At the vdW-DF-C09 level, LaY3P4 (space group Pm-3m) (remark: doubtful: it includes the strain energy of another functional's geometry) shows an E_mix (ref. LaP and YP, both Fm3̄m) of 41.41 meV per atom.